Computed values

GFN1-xTB (tight binding) run on ordered GaP0.75As0.25 (space group Amm2), +1.5% [100] uniaxial strain finished: ΔE vs. the undeformed cell = 1.430 meV atom⁻¹, uniaxial normal stress (compression negative) = 1.349 GPa
PBE+D3(BJ) run on trigonal Te (space group P3221), -0.5% uniaxial strain along [1-100] finished: ΔE vs. the undeformed cell = 0.079 meV atom⁻¹, uniaxial normal stress (compression negative) = -0.151 GPa
DFT-PBE run on titanium orthosilicate (space group Cmmm), (001) in-plane biaxial strain of +0.8% finished: ΔE vs. the undeformed cell = 1.302 meV atom⁻¹, average in-plane stress (tensile positive) = 3.119 GPa
rev-vdW-DF2 run on 3R-gallium monoselenide, (0001) in-plane biaxial strain of +2.4% finished: ΔE vs. the undeformed cell = 8.529 meV atom⁻¹, average in-plane stress (tensile positive) = 2.290 GPa
PET-MAD-S 1.6 (machine-learned potential) run on calcium digermanide (space group P63mc), +3% biaxial strain in (0001), no Poisson relaxation finished: ΔE vs. the undeformed cell = 17.36 meV atom⁻¹, average in-plane stress (tensile positive) = 3.722 GPa
DFT-PBEsol run on Li4PCl (space group R-3m), -1.5% biaxial strain in the (0001) plane finished: ΔE vs. the undeformed cell = 2.378 meV atom⁻¹, average in-plane stress (tensile positive) = -1.258 GPa
DFT-PBEsol run on ordered Ta0.2Nb0.8P (space group P-6m2), (0001) in-plane biaxial strain of -1% finished: ΔE vs. the undeformed cell = 3.316 meV atom⁻¹, average in-plane stress (tensile positive) = -3.262 GPa
MACE-MPA-0 (machine-learned potential) run on vacancy-ordered double perovskite Cs2SnCl6 (space group Fm-3m), +2.4% uniaxial strain along [001] finished: ΔE vs. the undeformed cell = 0.944 meV atom⁻¹, uniaxial normal stress (compression negative) = 0.336 GPa
PBE+D3(BJ) run on ordered Mg0.75Zn0.25O (space group R-3m), +1% [11-20] uniaxial strain, lateral dimensions fixed finished: ΔE vs. the undeformed cell = 0.815 meV atom⁻¹, uniaxial normal stress (compression negative) = 3.147 GPa
SevenNet-l3i5 (machine-learned potential) run on CuAu-I-type MnIr, +2.4% biaxial strain in (110), no Poisson relaxation finished: ΔE vs. the undeformed cell = 20.51 meV atom⁻¹, average in-plane stress (tensile positive) = 9.267 GPa
DFT-PBE run on W6Ag (space group Fmmm), +1.6% biaxial strain in the (100) plane (remark: doubtful) finished: ΔE vs. the undeformed cell = 10.28 meV atom⁻¹
PET-OMAD-S (machine-learned potential) run on intermetallic MgPd6Au (space group P4/mmm), (110) in-plane biaxial strain of +4.5% finished: ΔE vs. the undeformed cell = 46.56 meV atom⁻¹, average in-plane stress (tensile positive) = 10.61 GPa
PET-OMat-S (machine-learned potential) run on sodium manganese(III) oxide (space group P-1), (001) in-plane biaxial strain of -1.2% finished: ΔE vs. the undeformed cell = 2.574 meV atom⁻¹, average in-plane stress (tensile positive) = -3.115 GPa
PBE+D3(BJ) run on tin(II) oxide (space group Pmn21), (010) in-plane biaxial strain of -0.5% finished: ΔE vs. the undeformed cell = 0.348 meV atom⁻¹, average in-plane stress (tensile positive) = -0.377 GPa
PET-OMat-S (machine-learned potential) run on scandium orthotantalate (space group P21/c), (001) in-plane biaxial strain of -3.6% finished: ΔE vs. the undeformed cell = 28.43 meV atom⁻¹, average in-plane stress (tensile positive) = -10.27 GPa
GFN1-xTB (tight binding) run on ordered In0.25Ga0.5Al0.25P (space group Pm), +2% [001] uniaxial strain, lateral dimensions fixed finished: ΔE vs. the undeformed cell = 3.358 meV atom⁻¹, uniaxial normal stress (compression negative) = 2.335 GPa